According to optB88-vdW//rev-vdW-DF2, the reaction Al(N(CH3)2)2* + CuCl* → Al(N(CH3)2)2Cl* + Cu* on Al/Cu-terminated η2-CuAl(001) (axes b < c < a) (remark: the same calculation in rev-vdW-DF2 missed its lab check) has an activation energy relative to the separately adsorbed reactants of 1.06 eV.
At the LAK on r²SCAN geometries level, an O atom (of a hydroxyl; neighbours Zn at 1.97 Å (which has 4 O), Zn at 2.08 Å (5 O), Zn at 2.21 Å (5 O); H at 0.976 Å; 0.98 Å from the defect) at interstitial H (charge +1; as a hydroxyl; nearest metals Zn at 2.4 Å, Zn at 2.5 Å, Zn at 2.5 Å, Zn at 2.7 Å and In at 3.2 Å) in amorphous InGaZnO_x (In/Ga/Zn molar ratio 1/1/4) (remark: such values missed their lab check; a learned potential made the glass) shows a ¹⁷O quadrupole coupling constant (C_Q) of -5.91 MHz and an EFG asymmetry parameter η of 0.48.
At the LAK with a full core hole on r²SCAN geometries level, an O atom (neighbours Ga at 1.80 Å (which has 4 O), Ga at 1.88 Å (4 O), In at 2.13 Å (5 O); 1.42 Å from the defect) at an O vacancy (charge +2; the missing O was bonded to 1 In and 2 Ga; nearest metals Ga at 1.7 Å, Ga at 1.9 Å, In at 2.2 Å, In at 3.2 Å and Ga at 3.5 Å) in amorphous ternary oxide containing indium and gallium in a mole ratio of 1 to 2 (convolved with a 1 eV broadening function, energies calibrated on the observed peak of ZnO) (remark: such values missed their lab check; a learned potential made the glass) shows an oxygen K-edge photoabsorption onset (defined by σ reaching 0.25 Mb) of 532.32 eV, a centre of gravity of the oxygen K-edge X-ray absorption spectrum over 528–548 eV of 538.78 eV, an O K-edge XANES peak energy (peak 1 of 3) of 534.3 eV, an E_peak (O K-edge XAS, 2nd of 3 peaks) of 536.6 eV and an oxygen K-edge NEXAFS peak position (3rd peak out of 3) of 539.3 eV.
According to PBEsol on r²SCAN geometries, solute Re atoms in orthorhombic TiSi in No. 62 (chemical potentials bounded by the elemental phases or spontaneous vacancy formation, competing compounds not considered) (remark: the same calculation in r2SCAN missed its lab check) has an activation energy for Ti-vacancy-mediated diffusion at equilibrium under Ti-rich conditions, referenced to the most stable site of 7.47 eV and a Q (V_Ti mechanism, equilibrium, Si-rich, from the most stable site) of 4.93 eV.
According to r²SCAN+rVV10, SiMe3(NMe2) adsorbed on bare rutile GeO2(110) (molecular adsorption, coverage 0.93 nm⁻²) (remark: at best metastable, as a reacted form is lower in r2SCAN+rVV10) has a Bader net charge on the adsorbed molecule or its fragments of 0.27 e and an adsorption-induced change in vacuum level, ΔE_vac of -1.73 eV.
At the r²SCAN+rVV10 level, an I atom (bonded to Ti) of intact adsorbed TiI4 on Ir(111)-(2×2)-O (θ = 1/4, fcc sites) (coverage = 0.98/nm2) (remark: at best metastable, as a reacted form is lower; a bond of the surface opens) shows an iodine–titanium bond length of 2.67 Å and a Δz above the uppermost heavy atom of the adsorbate-free surface of 3.8 Å.
At the LAK on r²SCAN geometries level, an In atom (neighbours O at 2.07, 2.11, 2.19, 2.27, 2.28 and 2.33 Å; nearest metal Zn at 2.99 Å; 6.43 Å from the defect) at an O vacancy holding one H (charge 0; as H on metal; the missing O was bonded to 1 In, 2 Ga and 1 Zn; nearest metals Ga at 1.8 Å, Zn at 2.1 Å, In at 2.3 Å, Ga at 2.4 Å and In at 3.3 Å) in glassy InGaZnO4 (remark: a learned potential made the glass; it may ionize in a larger cell; this form is never the stable one in HSE06) shows a l = 0 component of the spin population in the atom's PAW augmentation sphere of 0.002 electrons, a np↑ − np↓ within the atomic PAW sphere of 0.000 electrons and a d spin density integrated over the atom's PAW sphere of 0.000 electrons.
According to r²SCAN+rVV10 with HSE06 band edges, Ir on Cd's site in Mg3CdTe4 in P-43m (an ordered alloy) (remark: such peaks were too low in GaN) has a luminescence band maximum for radiative capture of an electron by the defect with charge +1 of 1.57 eV.
At the HISS level, aluminum substituting for indium near the interface of amorphous Al2O3 on amorphous In3GaZn2O8 (0.1 Å deep in the a-Al2O3 layer measured from interface 1, bonded to 5 O) (remark: one site in one model; shallow levels aren't counted) shows a thermodynamically stable charge state with EF at the valence band maximum of amorphous In3GaZn2O8 of 2 e and a most stable charge state when EF lies at the CBM of a-In3GaZn2O8 of 0.00 e.
According to r²SCAN+rVV10, a free-standing HfO2 slab (parent phase: polar orthorhombic Pca21, orientation: (011), cation layers: 8) (Ps along c, 2 × (OH⁻ on the + face, H⁺ on the − face) adsorbed per cell of area 37 Å²) (remark: not checked against measurements; the bare film is only metastable; it may have no barrier to the lower form; sensitive to the arrangement of H; only metastable) has an ionisation energy change ΔIE from the bare film (bulk band-edge reference, two-face average) of -0.56 eV.
At the r²SCAN+rVV10//rev-vdW-DF2 level, the reaction AlH3(N(CH3)3)* → AlH2(N(CH3)3)* + H* on Al/Ni-terminated NiAl(110) precovered with 2.4 dmap per nm² (1.64 nm² cell, dmap: 1-dimethylamino-2-propoxide) (remark: the same calculation in rev-vdW-DF2 missed its lab check on clean surfaces' barriers; the layer has a lower arrangement that the search missed; the clean surface's cell may differ in width) shows a transition-state destabilisation relative to the clean surface, both energies referenced to the gas (positive = less stable) of 0.29 eV.
According to r²SCAN+rVV10, the etch step (*Si)2(*SiH)Si(OH) + H2O2(g) → (*Si)(*SiH)Si(OH)2 + *Si(OH) (H2O2 breaking the Si-Si back bond) on Si(100)-(2×1), with one H on each dimer atom (1.18 nm² cell) has a post-reaction outward dipole of the simulation cell minus that of the pre-reaction surface (any gas-phase product excluded) of 0.03 e Å.
According to r²SCAN+rVV10, a neutral Pb atom on Si's site in clean Si(001)-(2×1) with its surface layer replaced by P (2.36 nm² simulation cell) (remark: this method missed its lab check; includes a rearrangement of the surface) has a ΔE_seg (L9 → L3, sub-dimer-row site), <0 favourable of 0.46 eV.
At the ωB97M-V/SMD//B3LYP-D4 with no outer waters level, the TeO(C6H5O7)(OH)3²⁻ ion in water solution (octahedral, singlet, ligand bound by 1 alcohol O and 1 carboxyl O, protonated at carboxyl O; ligand, in any protonation state: citrate) shows a HOMO energy level (E_HOMO) of -9.678 eV, a LUMO level (possibly a diffuse orbital) of -0.158 eV, an implicit-solvent free energy of solvation of -735.0 kJ/mol and a magnitude of the dipole moment with the center of mass as origin of 12.27 D.
According to PBEsol, interstitial Ti next to a vacancy of Co in CoSi2 in Fm-3m (in a hole beside the vacant site) (remark: not checked against measurements; probably only metastable against splitting into two defects) has a formation energy relative to that of off-center Ti on Co's site of -1.09 eV, a defect formation energy relative to the lowest-energy Ti site at the Co-rich limit where a native defect becomes spontaneous of 1.50 eV, a defect formation energy relative to the lowest-energy Ti site at the Si-rich limit where a native defect becomes spontaneous of 0.64 eV and a ΔEf relative to the most stable Ti site (midpoint chemical potentials) of 1.07 eV.
According to transition-state theory with Eckart tunneling on ωB97M-V//ωB97X-D3(BJ), gas-phase protolytic ligand exchange between TaI5 and (CH3)2NNH2 forming Ta(CH3N(CH3)NH)I4 and HI (remark: this method missed its lab check on rates; overstated, as the saddle lies below the reactants) has a decadic logarithm of the fraction of reactive collisions in the infinite-pressure limit at 100 °C of -5.5, a decadic logarithm of the fraction of reactive collisions in the infinite-pressure limit at 200 °C of -5.7, a decadic logarithm of the fraction of reactive collisions in the infinite-pressure limit at 300 °C of -5.8 and a decadic logarithm of the fraction of reactive collisions in the infinite-pressure limit at 400 °C of -5.9.